Computed values

O vacancy close to the o-Hf0.5Zr0.5O2(100)/a-Al2O3 heterointerface, 5.9 Å into the orthorhombic Hf0.5Zr0.5O2 from interface 1, at a site bonded to 1 Hf + 2 Zr by TASK (remark: one site in one model; shallow levels aren't counted; the defect moves or rebonds away from this site) => favored charge state at E_F = E_V of orthorhombic Hf0.5Zr0.5O2 2 e, most stable charge state for E_F at the conduction band minimum of orthorhombic Hf0.5Zr0.5O2 -2 e